rocksalt calcium selenide / r2SCAN+rVV10 / valence-band separation E<sub>v1</sub> − E<sub>v2</sub> 0.00 eV
Li<sub>3</sub>TbEr<sub>2</sub>Se<sub>6</sub> (C2/m, No. 12) / DFT-r2SCAN / valence-band separation E<sub>v1</sub> − E<sub>v2</sub> 0.00 eV
C<sub>7</sub>H<sub>10</sub>S<sub>2</sub> (Fdd2, No. 43) / r2SCAN+rVV10 / valence-band separation E<sub>v1</sub> − E<sub>v2</sub> 0.00 eV
C<sub>6</sub>H<sub>4</sub>BrClO (P2<sub>1</sub>/c, No. 14) / r2SCAN+rVV10 / valence-band separation E<sub>v1</sub> − E<sub>v2</sub> 0.00 eV
K<sub>2</sub>NaPaSe<sub>4</sub> (P2/m, No. 10) / r2SCAN+rVV10 / valence-band separation E<sub>v1</sub> − E<sub>v2</sub> 0.12 eV
rubidium dihydrogen phosphite (P2<sub>1</sub>/c, No. 14) / DFT-r2SCAN / valence-band separation E<sub>v1</sub> − E<sub>v2</sub> 0.00 eV
FrPdF5 (Imma) / DFT-r2SCAN / valence-band separation E<sub>v1</sub> − E<sub>v2</sub> 0.04 eV
K2HBr (Pnma) / r2SCAN+rVV10 / valence-band separation E<sub>v1</sub> − E<sub>v2</sub> 0.00 eV